## NbTi4N4 (I4/m)
r²SCAN results
imaginary part of the interband dielectric function at 3 eV: 9.4
imaginary part of the interband dielectric function at 5 eV: 7.2

## Pt4PdSr2Si3 (P-4m2)
r²SCAN results
imaginary part of the interband dielectric function at 0.5 eV: 81
imaginary part of the interband dielectric function at 0.75 eV: 37
imaginary part of the interband dielectric function at 1 eV: 26
imaginary part of the interband dielectric function at 1.25 eV: 23
imaginary part of the interband dielectric function at 1.5 eV: 19
imaginary part of the interband dielectric function at 2 eV: 13

## AlMg4Ba2Ge3 (P-4m2)
r²SCAN results
nearest-neighbour bond length d(Mg–Ge): 2.70 Å
nearest-neighbour bond length d(Mg–Al): 2.82 Å
nearest-neighbour bond length d(Ba–Ge): 3.54 Å

## InZr4C2Sb (P-6m2)
r²SCAN results
lightness (L*): 77
CIE 1976 a* coordinate: -1
CIELAB b*: 8
C*: 9

## K2FrBr3 (P-3m1)
r2SCAN+rVV10 results
electron density-of-states effective mass: 0.39 m_0
conduction-band effective DOS at room temperature: 6.1e+18 cm^-3
energy separation between the two lowest conduction bands: 1.35 eV
hole effective mass m_p*: 3.6 m_0
m*_DOS,h: 3.6 m_0
effective density of states in the valence band at room temperature: 1.7e+20 cm^-3

## NaMg(SO4)F·2H2O (P2_1/m)
HSE results
calculated bandgap: 7.20 eV

## In5MnHf (P4/mmm)
r²SCAN results
Hf 5d contribution to N(E_F) in states per eV per Hf atom: 0.66
Mn 3d contribution to N(E_F) in states per eV per Mn atom: 0.58
In 5s contribution to N(E_F) in states per eV per In atom: 0.052
In 5p contribution to N(E_F) in states per eV per In atom: 0.17

## ScCrIr2Sb2 (Pmn21)
r²SCAN results
net magnetic moment μ: 0.00 μB per atom

## VSn2F8 (C2/m)
r2SCAN+U+rVV10 results
nearest-neighbour bond length d(V–F): 1.77 Å
nearest-neighbour bond length d(Sn–F): 2.19 Å

## GaAu6Sr2Si (R-3m)
r²SCAN results
per-atom electron population of the occupied Au(5d) states: 9.7
centre of gravity of the occupied Au 5d states with respect to the Fermi energy: -4.96 eV
per-atom electron population of the occupied Ga(4s) states: 1.3
centre of gravity of the occupied Ga 4s states with respect to the Fermi energy: -7.60 eV
per-atom electron population of the occupied Ga(4p) states: 3.0
centre of gravity of the occupied Ga 4p states with respect to the Fermi energy: -3.40 eV

## AuPt4Sr2As3 (P-4m2)
r²SCAN results
unscreened plasma frequency: 4.20 eV
Fermi-surface rms average of v_F: 5.97 ×10⁵ m/s
ρ·λ: 16.9 ×10⁻¹⁶ Ω m²
lowest free-carrier plasma energy: 3.09 eV
plasma frequency along the direction where it is highest: 4.66 eV
ρλ product along the best axis: 13.6 ×10⁻¹⁶ Ω m²

## Ir2Ni (P-3m1)
r²SCAN results
lightness (L*): 88
CIE 1976 a* coordinate: 1
CIELAB b*: 2
C*: 2

## PtCuF6 (P-1)
r²SCAN results
hole mass 17° off the bc-plane normal: 24 m_0
hole effective mass at 14° from the b axis: 36 m_0

## CrMn2K2O6 (C2)
r2SCAN+U results
formation enthalpy: -2.06 eV per atom

## Mn2Ru(CN)6 (P-31m)
r²SCAN results
first-order pressure coefficient of the electronic gap: -52.8 meV/GPa
calculated volume deformation potential of the band gap a_V: 3.47 eV
calculated volume deformation potential of the minimum direct band gap: 3.78 eV
log-log slope of magnetic moment versus volume: 0.14
bulk modulus: 65.7 GPa

## Sc3Ru3Ge2As (P-62m)
r²SCAN results
bulk modulus B: 162 GPa

## Mg2Ca2Sr (P4/mbm)
r²SCAN results
formation enthalpy: -0.01 eV per atom

## W8LaO24 (I4/mmm)
r2SCAN+U results
V_zz(La): 0.78 ×10²¹ V/m²
EFG asymmetry parameter η at the La site: 0.00
absolute value of the nuclear quadrupole coupling constant of lanthanum: 3.88 MHz
highest NQR transition frequency for La: 0.832 MHz
V_zz(W): -3.62 ×10²¹ V/m²
EFG asymmetry parameter η at the W site: 0.20

## Ga2PdRh (P4/mmm)
r²SCAN results
average Bader volume of Rh: 16.4 Å3
average Bader volume of Pd: 16.7 Å3
average Bader volume of Ga: 11.7 Å3

## Zn2Au2Ca3P4 (P-3m1)
HSE results
calculated bandgap: 0.00 eV

## Nb6FeCu (I4/mmm)
r²SCAN results
density of states at the Fermi level: 0.96 per eV per atom

## Mo4Nd2O15 (P-1)
r²SCAN results
bulk modulus B: 50 GPa

## CaGe2F6 (C2/c)
r²SCAN results
CBM effective mass: 1.90 m_0

## Sn3AuSe2 (I4/mmm)
r2SCAN+rVV10 results
C11: 91.8 GPa
C12: 70.0 GPa
C13: 25.2 GPa
C33: 153 GPa
C44: 15.9 GPa
C66: 58.0 GPa